DFT results

Ba2Se5S (C2, no. 5) was studied in r2SCAN+D3(BJ) (remark: doubtful: it includes the strain energy of another functional's geometry), where its mixing energy relative to BaS3 and BaSe3 in the Aea2 structure equals 24.22 meV/atom.